Calculated properties

Within BEEF-vdW, a zinc dopant on a silver site (Zn_Ag) (site 3 of 3) in Ba6Ag5Ga (space group #12) (1 in 10) (remark: doubtful: it includes the strain energy of another functional's geometry) is found to have a substitutional energy of 0.13 eV.

An iron dopant on a gallium site (Fe_Ga) in chalcopyrite CGSe (1 in 8) was studied in PBEsol, where its substitutional energy equals 1.41 eV.

Li substituting for Cu (6-fold site) in Ni3Cu3S8 (space group R-3m) (1 in 6) was studied in MACE-MPA-0 (machine-learned potential), where its substitutional energy equals -1.07 eV.

Within r2SCAN+rVV10, an iron dopant on an iridium site (Fe_Ir) (next to 3 Al and 6 Th) in ThIrAl (space group #157) (1 in 9) is found to have a substitutional energy of 2.74 eV.